Calculated properties

formula	symmetry	system	functional	remark	result
NiCoVSi	I-4m2	under 16 GPa	CHGNet 0.3.0 (machine-learned potential)	-	atomic volume 10.7 Å3/atom
Al4Ni3Pt	P4/mmm	-1.5% [110] uniaxial strain	DFT (PBEsol)	-	atomic volume 12.3 Å3/atom
Al2SrSi2	P-3m1	under 3 GPa	AM05	-	DOS within ~0.2 eV of EF 0.152 states/eV per atom
Sc5GaN6	P-6m2	-	DFT (LDA)	-	harmonic mean of the directional hole effective masses 0.315 m0
BiRb6As	P4/mmm	-	DFT (LDA)	-	bulk modulus 20 GPa
Al2CuCo2Ir	P-4m2	-	revPBE	not the ground state	calculated bandgap 0.00 eV
MoWS2Se2	P-6m2	(0001) biaxial strain, ε = +1.5%	PET-OMat-S+D3(BJ) (machine-learned potential)	-	strain energy per atom 6.271 meV per atom; average in-plane stress (tensile positive) 3.537 GPa
NiPtCoFe	Pmmm	-1.5% [010] uniaxial strain	DFT (PBEsol)	doubtful: the k-mesh, or the interpolation on it, may be too coarse	DOS within ~0.2 eV of EF 0.732 states/eV per atom; mean carrier speed at the Fermi energy 3.639 10⁵ m/s; spin polarization near the Fermi level -38.71 %